DFT results

r²SCAN run on HfNbGaC [P-3m1] finished: colour CIELAB (L*) = 76, colour CIELAB (a*) = 2, colour CIELAB (b*) = -2, colour CIELAB (C*) = 3
r²SCAN run on AgZn3Al4 [C2/m] finished: colour CIELAB (L*) = 94, colour CIELAB (a*) = 0.00, colour CIELAB (b*) = -1, colour CIELAB (C*) = 1
r²SCAN run on BaNiGe [C2/m] finished: colour CIELAB (L*) = 69, colour CIELAB (a*) = 5, colour CIELAB (b*) = 3, colour CIELAB (C*) = 6
r²SCAN run on Mn2Ga2Si [P-3m1] finished: colour CIELAB (L*) = 75, colour CIELAB (a*) = 1, colour CIELAB (b*) = 0.00, colour CIELAB (C*) = 2
r²SCAN run on Ti4SiPN2 [P-6m2] finished: colour CIELAB (L*) = 81, colour CIELAB (a*) = -2, colour CIELAB (b*) = 5, colour CIELAB (C*) = 5
r²SCAN run on Au8Zn2Al [C2/m] finished: colour CIELAB (L*) = 87, colour CIELAB (a*) = 0.00, colour CIELAB (b*) = 8, colour CIELAB (C*) = 8
r²SCAN run on Y5RuZn4 [P4/mmm] finished: colour CIELAB (L*) = 75, colour CIELAB (a*) = 0.00, colour CIELAB (b*) = 3, colour CIELAB (C*) = 3
r²SCAN run on YAlGe [Cmcm] finished: colour CIELAB (L*) = 77, colour CIELAB (a*) = 2, colour CIELAB (b*) = -1, colour CIELAB (C*) = 2